According to DFT (r2SCAN), LaGdCd6 intermetallic (P-6m2, hexagonal) has a V/N of 24.8 Å3/atom.

At the HISS level, Cu5Au3In intermetallic (Imm2, orthorhombic) shows a V/N of 14.9 Å3/atom.